Calculated properties

one Bi atom on free-standing monolayer 1H-WS2 with two neighbouring empty S columns, where it lands
functional: r2SCAN+rVV10
remark: this method missed its lab check
magnitude of z relative to the sheet midplane: 2.29 angstrom

one Cu atom on free-standing monolayer 1H-WS2 with one W vacancy, where it lands
functional: r2SCAN+rVV10
remark: this method missed its lab check
magnitude of z relative to the sheet midplane: 0.49 angstrom

W adatom on freestanding h-BN monolayer with a B vacancy, biaxially stretched by 6%, saddle-point geometry for through-sheet diffusion
functional: r2SCAN+rVV10
magnitude of z relative to the sheet midplane: 0.00 angstrom
Bader charge of W: 1.53 e
μ_W (Hirshfeld): 0.70 μB
M_tot: 1 μB
d_min(W–N): 1.90 angstrom
E_def(sheet): 0.55 eV

one Cs atom on free-standing graphene with a V1 defect (single C vacancy), as adsorbed
functional: r2SCAN+rVV10
remark: this method missed its lab check
magnitude of z relative to the sheet midplane: 2.78 angstrom

one Mn atom on free-standing monolayer 1H-MoSe2 with one Mo vacancy, where it lands
functional: r2SCAN+rVV10
remark: this method missed its lab check
magnitude of z relative to the sheet midplane: 0.00 angstrom

single Zr atom on unsupported graphene with a 5-7-7-5 Stone-Wales defect, saddle-point geometry for through-sheet diffusion
functional: r2SCAN+rVV10
remark: the atom heals the defect
magnitude of z relative to the sheet midplane: 0.41 angstrom
Bader charge of Zr: 2.05 e
d_min(Zr–C): 2.03 angstrom
E_def(sheet): 8.65 eV

one Ag atom on free-standing pristine graphene, where it lands
functional: r2SCAN+rVV10
remark: this method missed its lab check
magnitude of z relative to the sheet midplane: 2.76 angstrom

Al adatom on freestanding 1H-MoS2 (monolayer) with a triple S-column vacancy around one ring, saddle-point geometry for through-sheet diffusion
functional: r2SCAN+rVV10
magnitude of z relative to the sheet midplane: 0.16 angstrom
Bader charge of Al: 1.44 e
μ_Al (Hirshfeld): 0.06 μB
M_tot: 1 μB
d_min(Al–Mo): 2.34 angstrom
E_def(sheet): 2.00 eV

single Y atom on unsupported graphene with a 5-7-7-5 Stone-Wales defect, as adsorbed
functional: r2SCAN+rVV10
remark: this method missed its lab check; the atom heals the defect
magnitude of z relative to the sheet midplane: 2.12 angstrom

one Bi atom on free-standing monolayer 1H-MoSe2 with two Se vacancies, one in each face and as close as they can be, where it lands
functional: r2SCAN+rVV10
remark: this method missed its lab check
magnitude of z relative to the sheet midplane: 2.26 angstrom

1T-HfS2 monolayer, free-standing, with adjacent upper-face and lower-face S vacancies at minimum separation and one Cr atom, as adsorbed
functional: r2SCAN+rVV10
remark: this method missed its lab check
magnitude of z relative to the sheet midplane: 1.74 angstrom

one hafnium atom on free-standing graphene with a double vacancy whose 4 edge atoms are replaced by nitrogen, as adsorbed
functional: r2SCAN+rVV10
remark: this method missed its lab check
magnitude of z relative to the sheet midplane: 0.91 angstrom

single antimony adatom on suspended monolayer PtS2 (1T polytype) without defects, saddle-point geometry for through-sheet diffusion
functional: r2SCAN+rVV10
magnitude of z relative to the sheet midplane: 0.89 angstrom
Bader charge of Sb: 1.26 e
μ_Sb (Hirshfeld): 0.03 μB
M_tot: 1 μB
d_min(Sb–S): 2.30 angstrom
d_min(Sb–Pt): 2.44 angstrom

one Ca atom on suspended single-layer h-BN with a double vacancy, as adsorbed
functional: r2SCAN+rVV10
remark: this method missed its lab check
magnitude of z relative to the sheet midplane: 1.57 angstrom

one In atom on free-standing graphene bearing a double vacancy with 4 rim substitutions alternating between N and O, as adsorbed
functional: r2SCAN+rVV10
remark: this method missed its lab check
magnitude of z relative to the sheet midplane: 1.67 angstrom

Au adatom on porous free-standing graphene lacking one six-atom ring, the 6 dangling-bond edge atoms each capped by one F, as adsorbed
functional: r2SCAN+rVV10
remark: this method missed its lab check
magnitude of z relative to the sheet midplane: 2.18 angstrom

one Au adatom on freestanding monolayer h-BN with a ring vacancy of six atoms whose 6 edge atoms each bear one H, saddle-point geometry for through-sheet diffusion
functional: r2SCAN+rVV10
magnitude of z relative to the sheet midplane: 0.26 angstrom
Bader charge of Au: -0.09 e
μ_Au (Hirshfeld): 0.48 μB
M_tot: 1 μB
d_min(Au–H): 2.01 angstrom
E_def(sheet): 0.48 eV

isolated Li atom on free-standing monolayer 1H-MoS2 containing a tilt grain boundary of misorientation angle 21.8° made of 5- and 7-membered rings with Mo-Mo homoelemental bonds, as adsorbed
functional: r2SCAN+rVV10
remark: this method missed its lab check
magnitude of z relative to the sheet midplane: 2.34 angstrom

single Ag atom on suspended pristine single-layer 1H-MoS2, 6% biaxial tension applied, saddle-point geometry for through-sheet diffusion
functional: r2SCAN+rVV10
magnitude of z relative to the sheet midplane: 2.23 angstrom
Bader charge of Ag: 0.44 e
μ_Ag (Hirshfeld): 0.00 μB
M_tot: 1 μB
d_min(Ag–S): 2.36 angstrom
d_min(Ag–Mo): 2.94 angstrom

one Mo atom on defect-free freestanding single-layer 1H-MoTe2, at the global minimum of the potential energy surface
functional: r2SCAN+rVV10
magnitude of z relative to the sheet midplane: 0.00 angstrom
Bader charge of Mo: 0.59 e
μ_Mo (Hirshfeld): 0.00 μB
M_tot: 0 μB
smallest Mo···Mo distance: 2.60 angstrom
d_min(Mo–Te): 2.70 angstrom

Mg adatom on free-standing tetravacancy graphene (missing one C and its 3 nearest neighbours), saddle-point geometry for through-sheet diffusion
functional: r2SCAN+rVV10
magnitude of z relative to the sheet midplane: 0.00 angstrom
Bader charge of Mg: 1.77 e
μ_Mg (Hirshfeld): 0.00 μB
M_tot: 0 μB
d_min(Mg–C): 2.31 angstrom
E_def(sheet): 0.21 eV

1T-SnS2 monolayer, free-standing, with adjacent upper-face and lower-face S vacancies at minimum separation and one Cr atom, as adsorbed
functional: r2SCAN+rVV10
remark: this method missed its lab check
magnitude of z relative to the sheet midplane: 1.09 angstrom

single Ti atom on suspended pristine single-layer 1H-MoS2, 2% biaxial tension applied, saddle-point geometry for through-sheet diffusion
functional: r2SCAN+rVV10
magnitude of z relative to the sheet midplane: 0.82 angstrom
Bader charge of Ti: 1.53 e
μ_Ti (Hirshfeld): 0.00 μB
M_tot: 0 μB
d_min(Ti–S): 2.22 angstrom
d_min(Ti–Mo): 2.49 angstrom

Sc (single atom) / pristine free-standing graphene, saddle-point geometry for through-sheet diffusion
functional: r2SCAN+rVV10
magnitude of z relative to the sheet midplane: 0.05 angstrom
Bader charge of Sc: 1.75 e
μ_Sc (Hirshfeld): 0.01 μB
M_tot: 1 μB
d_min(Sc–C): 2.02 angstrom
E_def(sheet): 13.91 eV

one Ru atom on free-standing pristine monolayer 1H-MoSe2, at the transition state for passing through
functional: r2SCAN+rVV10
magnitude of z relative to the sheet midplane: 0.00 angstrom
Bader charge of Ru: 0.10 e
μ_Ru (Hirshfeld): 0.41 μB
M_tot: 2 μB
d_min(Ru–Mo): 2.38 angstrom
d_min(Ru–Se): 2.50 angstrom

single Cd atom on free-standing graphene with a mono-H-terminated divacancy (4 rim atoms, one H each), as adsorbed
functional: r2SCAN+rVV10
remark: this method missed its lab check
magnitude of z relative to the sheet midplane: 3.31 angstrom

Mg adatom on a free-standing 1H-WSe2 monolayer with a V_Se2 column vacancy (top and bottom Se of the same column missing), as adsorbed
functional: r2SCAN+rVV10
remark: this method missed its lab check
magnitude of z relative to the sheet midplane: 2.18 angstrom

one Ti adatom on freestanding monolayer h-BN with a ring vacancy of six atoms whose 6 edge atoms each bear one H, as adsorbed
functional: r2SCAN+rVV10
remark: this method missed its lab check
magnitude of z relative to the sheet midplane: 1.94 angstrom

single zirconium adatom on suspended monolayer HfS2 (1T polytype) without defects, saddle-point geometry for through-sheet diffusion
functional: r2SCAN+rVV10
magnitude of z relative to the sheet midplane: 0.66 angstrom
Bader charge of Zr: 1.66 e
d_min(Zr–S): 2.48 angstrom
d_min(Zr–Hf): 2.75 angstrom
E_def(sheet): 5.29 eV

Zn single atom on pristine 2D hexagonal bilayer SiO2, free-standing, as adsorbed
functional: r2SCAN+rVV10
remark: this method missed its lab check
magnitude of z relative to the sheet midplane: 4.70 angstrom

Zn adatom on a free-standing 1H-MoS2 monolayer with a V_S2 column vacancy (top and bottom S of the same column missing), saddle-point geometry for through-sheet diffusion
functional: r2SCAN+rVV10
magnitude of z relative to the sheet midplane: 0.00 angstrom
Bader charge of Zn: 0.03 e
μ_Zn (Hirshfeld): 0.02 μB
M_tot: 0 μB
d_min(Zn–Mo): 2.38 angstrom
E_def(sheet): 4.60 eV

single Sb adatom on suspended graphene with a tetravacancy made by removing one C atom and its three neighbours, each of its 6 edge atoms terminated by one H, as adsorbed
functional: r2SCAN+rVV10
remark: this method missed its lab check
magnitude of z relative to the sheet midplane: 1.58 angstrom